Computed values

At the transition-state theory on HSE06-D3(BJ)//r2SCAN+rVV10 with a ωB97M-V cluster correction level, the etch step (*Si)(*SiH)2SiF + HF(g) → (*Si)(*SiH)SiF2 + *SiH2 (HF breaking the Si-Si chain bond) on H-Si(110) surface with each top Si atom singly terminated (computational cell spanning 1.25 nm² in the surface plane) (remark: r2SCAN+rVV10 missed its lab check on barriers) shows a log10 of the rate of crossing the barrier in s⁻¹ (from the gas at 1 Torr, per free site, 25 °C) of -26.0, a log10 of the rate of crossing the barrier in s⁻¹ (from the gas at 1 Torr, per free site, 250 °C) of -13.6, a log10 of the rate of crossing the barrier in s⁻¹ (from the gas at 1 Torr, per free site, 600 °C) of -6.8, a log10 of the rate constant of crossing the barrier in s⁻¹ (from the adsorbed state, 25 °C) of -20.8 and a log10 of the rate constant of crossing the barrier in s⁻¹ (from the adsorbed state, 250 °C) of -6.8.